Calculated properties

HSE predicts that Cs4Pb2Cl4I3Br (space group Amm2) has an alloy formation enthalpy from the I4/mmm parent compounds Cs2PbCl2Br2 and Cs2PbCl2I2 of 1.322 meV per atom.